Computed values

* As on the Si sublattice at the Σ3 (111)[1$\bar{1}$0] symmetric tilt GB of CaF2-type NiSi$_{2}$, A = 0.88 nm² per solute: RPBE (remark: not checked against measurements) segregation energy from a substitutional site in bulk NiSi2 (negative if bound) (most stable site) -0.86 eV
* C substituting for Si at the coincidence interface of Si-terminated NiSi2(111) with Ti-terminated TiN(111), substituting on the most open Si site, one solute atom per 0.88 nm², matched at 7:12 surface cells, rotated by 10.9°, TiN strained by -2.8% and -2.8%: r2SCAN (remark: not checked against measurements; an idealized interface, with no sites tried inside the TiN) segregation energy from a substitutional site in bulk NiSi2 (negative if bound) -0.83 eV